According to DFT-PBEsol, NaLa$_2$TlTe$_4$ in P2/m, monoclinic has a formation energy of -1.22 eV/atom.